Simulation summary

InGaZnO4 quenched into the amorphous state at 270 K ps⁻¹, Zn atom (bonded to 4 O at 1.94 to 2.08 Å), sample 1, generated by quenching, no defect introduced
functional: LAK on r²SCAN geometries
remark: such values missed their lab check; a learned potential made the glass
⁶⁷Zn quadrupole coupling constant (C_Q): 18.1 MHz